Calculated properties

HSE06 on r2SCAN+rVV10 geometries predicts that a bilayer of GaSe-type GaInS2 (S-In-Ga-S from the bottom) on HfSe2 in AbC BaaB stacking (stacking listed bottom to top, anions in uppercase, layers strained to a common in-plane lattice constant) (remark: not checked against measurements) has a calculated band-gap energy of 1.19 eV.
HSE06 ΔSCF on r2SCAN+rVV10 geometries predicts that a surface Zn atom (bonded to 3 O, and to S of the adsorbate; 1.2 Å below the adsorbate-free surface's top heavy atom) beside the adsorbed product of the step OH* + H2S → SH* + H2O on hydroxylated wurtzite ZnO(0001) (5.6 bridging OH/nm²) (surface coverage 0.92 nm⁻²) (remark: its lab check passed, but had no case like this; the slab has an unscreened polarization field; the slab's own field lowers the top's lines by roughly 0.2 eV against the substrate's; its calibration, in a metal, may not carry over; the product may have lower forms) has a Zn 2p3/2 binding energy (referenced to the vacuum level of the adsorbate-free surface, calibrated to one measured line) of 1023.93 eV.
r2SCAN predicts that an In atom (bonded to 5 O at 2.05 to 2.17 Å) in amorphous In-Ga-Zn oxide (In:Ga:Zn = 1:3:6) (defect-free, quenched sample 8) (remark: such values missed their lab check, which had only other elements; a learned potential made the glass) has a ¹¹⁵In NQCC (C_Q) of -149 MHz and a η (EFG) of 0.84.
LAK on r2SCAN geometries predicts that an In atom (neighbours O at 2.07, 2.12, 2.17, 2.20, 2.45 and 2.48 Å; nearest metal Ga at 3.09 Å; 4.79 Å from the defect) at an O vacancy holding one H (charge 0; as H on metal; the missing O was bonded to 2 In and 2 Zn; nearest metals In at 2.0 Å, Zn at 2.1 Å, In at 2.2 Å, Zn at 2.2 Å and Zn at 3.5 Å) in amorphous In-Ga-Zn-O (In:Ga:Zn = 1:1:2) (remark: not checked against measurements; a learned potential made the glass; the isotropic part lacks core polarization; this form is never the stable one in HSE06) has an isotropic hyperfine constant A_iso of ¹¹⁵In of 59.2 MHz, a principal ¹¹⁵In hyperfine coupling constant of least magnitude of 58.0 MHz, a ¹¹⁵In hyperfine coupling tensor principal component (intermediate in magnitude) of 58.1 MHz and a largest-magnitude eigenvalue of the In-115 hyperfine matrix of 61.6 MHz.
HSE06 on r2SCAN geometries gives an In atom (bonded to 5 O at 2.06 to 2.24 Å) in amorphous In-Zn oxide (In:Zn = 1:3) (defect-free, quenched sample 6) (remark: such values missed their lab check, which had only other elements; a learned potential made the glass) a ¹¹⁵In NQCC (C_Q) of -231 MHz.
PBEsol predicts that a Hf monomer on Rh(110) (remark: the same calculation in r2SCAN+rVV10 missed its lab check on metal adatoms; one such structure, met by chance) has an adsorption energy from the free atom, once it has entered or rearranged the surface of -9.282 eV.
RPBE//rev-vdW-DF2 predicts that bond scission in MoCl4* giving MoCl3* + Cl* on Si-terminated tetragonal MoSi2(112) after adsorption of an additional 16.9 Si atoms nm⁻² (A = 1.24 nm²) (remark: the layer has a lower arrangement that the search missed; the surface itself rearranges; counts from the reactant's rearranged layer; the barrier may be too low, as DFT didn't follow the whole path; the clean surface's value is doubtful) has a ΔΔE_TS (covered − clean, each vs. gas phase) of 0.39 eV.
rev-vdW-DF2 gives subsurface interstitial F under the Pd(111) surface (1.7 F atoms/nm², most stable site 2.15 to 4.3 Å deep) (remark: a host atom moved far off its site) a F height above the topmost atoms of the clean surface of -2.76 Å, a d_min(F–Pd) of 2.06 Å and a Bader charge on F of -0.64 e.
HSE06 predicts that the Mg_Si–B_Si center in beta-silicon nitride [P63/m, No. 176] (charge 0, spin 1/2, about C1 symmetry, nucleus: B with 3 N at 1.48 to 1.50 Å, part of the defect, 2.75 Å from the atom with the most spin) (remark: in a test radical the isotropic part was over 25% off the all-electron value) has a smallest-magnitude principal value of the ¹¹B hyperfine tensor of -0.51 MHz, a middle ¹¹B hyperfine tensor eigenvalue (ordered by magnitude) of -1.05 MHz, a largest-magnitude principal value of the ¹¹B hyperfine tensor of 1.69 MHz and a part of the ¹¹B hyperfine constant a_iso due to core-electron spin polarization of 0.47 MHz.
r2SCAN+rVV10//rev-vdW-DF2 gives the surface reaction MoCl5_ads → MoCl4_ads + Cl_ads on Mo(321) with 7.2 × 10¹⁴ cm⁻² of preadsorbed CH3 (A = 1.11 nm²) (remark: the same calculation in rev-vdW-DF2 missed its lab check on clean surfaces' barriers; the layer rearranges into a higher form than its reference, and a lower one may exist; the search may have missed a lower arrangement of the layer; the clean surface's value is doubtful) a ΔΔE_TS (covered − clean, each vs. gas phase) of 4.90 eV.
r2SCAN gives an O atom (bonded to 2 Ga and 1 Zn; 3.62 Å from the defect) at interstitial H (charge +1; as a hydroxyl; nearest metals Ga at 2.4 Å, Ga at 2.4 Å, Ga at 2.8 Å, Zn at 3.0 Å and Ga at 3.1 Å) in amorphous In-Ga-Zn-O (In:Ga:Zn = 1:4:1) (remark: not checked against measurements; a learned potential made the glass; without the cell's charged background, about 0.2 eV higher per unit of positive charge; with the core hole its sign may differ) an initial-state O 1s core-level binding energy shift relative to the O average in the defect-free film of -0.57 eV and an O 1s BE shift (initial state only, same atom, defective minus pristine) of 0.09 eV.
r2SCAN+rVV10 predicts that wurtzite Al0.67Sc0.33N with 4.17% Zn on the cation sublattice and 4.17% O on the anion sublattice (fully relaxed, one Al30Sc16Zn2N46O2 SQS, uniform switching through the layered hexagonal (P6_3/mmc) structure) (remark: not checked against measurements) has a polarization switching barrier of 87.6 meV per formula unit and an energy of the switched state relative to the initial state, with the dopant sites unchanged of 7.2 meV per formula unit.
r2SCAN predicts that Al on C's site next to interstitial C in C [Fd-3m] (charge -2, Cs symmetry, local vibrational mode: the highest of 5 found about its light atoms, mainly a stretch of C-C) (remark: the defect has a further local mode, which wasn't calculated) has a vibrational frequency in the harmonic approximation of 1850 cm⁻¹, a harmonic LVM frequency (defect carbon as ¹³C instead of ¹²C) of 1814 cm⁻¹ and a harmonic frequency with one ¹²C atom 1.32 Å from the defect's C replaced by ¹³C of 1819 cm⁻¹.
rev-vdW-DF2 gives Hf_Mo–H_ad complex in free-standing monolayer 2H-MoTe2 an equilibrium charge state at midgap of -1 e.
PBEsol gives the band of the C-C stretch of CH3 bonded to C (mixed with the C-C stretch of CH bonded to two C and Ru; the higher in wavenumber of 2 such; one mode per cell) at the reacting site after the step O-H* + Ru(EtCp)(dmpd) → O-Ru(dmpd)* + EtCpH (dmpd = 2,4-dimethylpentadienyl) on (101)-oriented alpha-cristobalite SiO2 with 4.9 Q3 Si-OH surface sites per nm² (simulation cell of 1.6 nm²) (remark: not checked against measurements; the product may have lower forms; rough, from few k-points) an IR intensity per cell summed over both in-plane directions of 0.1 km/mol.
r2SCAN gives interstitial N2 in a-InGaZnO4 (remark: a learned potential made the glass; not checked against measurements; a lower hop is often missed; one hop doesn't show how mobile it is) a σ(min. single-hop E_a) over void-adjacent sites (N2 migration, q = 0) of 0.80 eV.
ωB97M-V/SMD//B3LYP-D4 with no outer waters gives aqueous [B(H3SiO4)2(OH)] (trigonal planar, singlet, ligand bound by 2 O, protonated at O ×6; ligand, in any protonation state: silicate) a WBI(B–O_ligand) of 0.95 and a Wiberg index for the boron–hydroxide bond of 1.03.
r2SCAN on r2SCAN+rVV10 geometries predicts that a C atom (bonded to O and 2 C, and to Ru of the surface; one of 2 alike) of intact adsorbed 2,2,6,6-tetramethyl-3,5-heptanedione (enol) on clean (0001) surface of ruthenium (surface coverage 0.63 nm⁻²) has a Bader atomic charge q(C) in the electronic ground state of 0.45 e, a final-state partial charge on C from Bader analysis, including the charge of the core hole of -0.53 e, an extra electrons in the adsorbate's Bader volumes with the core hole relative to the ground state (overestimate of charge transfer) of 0.90 and an initial-state C 1s CLS range over like atoms (max − min) of 0.28 eV.
HSE06 (relaxed in HSE06) predicts that H interstitial in 1:2:4 (Al:Sn:Zn) amorphous Al-Sn-Zn oxide (averaged over sites) (remark: a learned potential made the glass; not checked against measurements; some of its traps are shallow in r2SCAN, and may ionise in a larger cell) has a hydride-to-hydroxyl conversion energy at charge -1 with two electrons trapped beside the OH of -0.77 eV.
HSE06 on r2SCAN geometries predicts that a Ga atom (bonded to 5 O at 1.86 to 2.09 Å) in amorphous In-Ga-Zn-O (In:Ga:Zn = 2:3:1) (non-defective cell, melt-quench realization 8) (remark: such values missed their lab check; a learned potential made the glass) has a C_Q(⁷¹Ga) of -20.6 MHz.
r2SCAN gives interstitial C at the C core of the Frank partial of vacancy type in SiC (silicon carbide) [P63mc, No. 186] (polytype 4H, Burgers vector b = 1/4[0001], line sense ⟨11-20⟩, fault lying in (0001), best core structure located, defects 12.3 Å apart along the core) a bulk defect relaxation volume (q = 0) of 13.3 Å^3.
rev-vdW-DF2//r2SCAN+rVV10 gives octafluorocyclobutane adsorbed on Si(111), with one CH3 on each top Si atom (intact molecule, surface coverage 0.87 nm^-2) (remark: not checked against measurements) an electronic adsorption energy ΔE_ads, exothermic negative of -0.23 eV.
optB88-vdW on rev-vdW-DF2 geometries predicts that an ordered monolayer of the carboxylic acid C12H24O3 (R-COOH → RCOO* + H*, R = 11-hydroxyundecyl, H* on a surface anion) on bare rutile SnO2(110) (4.66 molecules per nm², 2 per cell) (remark: this kind of calculation missed its lab check; sensitive to the slab's thickness; such changes were mostly too negative; not every molecule is bonded to the surface; protons moved, so the layer isn't quite the equation's product) has a surface-dipole contribution to the work function change on coating (vacuum-level step, no band bending) of -1.89 eV.
PBEsol predicts that an adsorbed niobium cluster of 4 atoms on clean AlN(10-10) (most stable cluster geometry obtained, surface reaction not included) (remark: the same calculation in r2SCAN+rVV10 missed its lab check; the flat form isn't level) has an energy gain per atom on clustering of isolated adatoms (positive if clustering is favourable) of 1.51 eV, an E_detach (one atom to an isolated adatom) of 1.90 eV, a formation energy per metal atom (reference: bulk metal) of 1.81 eV and a ΔE of fission into supported clusters of size 2 and 2 of 3.19 eV.